Al alloyed with Hg (T = 500 K) by r2SCAN → free energy of segregation to grain boundaries -0.433 eV, segregation energy at the deepest site -0.595 eV, volume added per dissolved atom 7.313 Å³
F impurity in HCP Co at T = 550 K by r2SCAN → free energy of segregation to grain boundaries -0.694 eV, segregation energy at the deepest site -0.836 eV, volume added per dissolved atom 2.998 Å³